DFT results

Rb2SnCl4 (Fmm2); HSE06; computed band gap 3.35 eV
Be₂PoTe (R3m); r²SCAN+rVV10; computed band gap 1.91 eV
LiSr2Cu3Se4 (Pmn21); HSE06; computed band gap 2.06 eV
LuSi (I41/amd); PBE; computed band gap 0.00 eV [measured: LuSi (Cmcm): band gap 0 eV (metallic, no gap)]